WMo₇Ir₅Pt₃ (Pm), -1% uniaxial strain along [001] / DFT-PBE / DOS within ~0.4 eV of EF 0.591 states/eV per atom